Calculated properties

crystal  space group  system  method  remark  substitutional energy [eV]
trigonal CdHg$_{5}$S$_{2}$Te$_{4}$  P3m1, no. 156  phosphorus replacing tellurium (site 3 of 4), 1 in 12  vdW-DF2  -  0.95
beta-trilithium tantalate  C2/c, no. 15  ruthenium replacing tantalum, 1 in 4  r²SCAN  -  7.30
pyrite-type palladium dinitride  -  titanium replacing palladium, 1 in 16  HSE06  doubtful: it includes the strain energy of another functional's geometry  -1.43
tetragonal Mn$_{3}$FeAl$_{4}$  P4/mmm, no. 123  gallium replacing iron, 1 in 4  MACE-MPA-0 (machine-learned potential)  -  1.05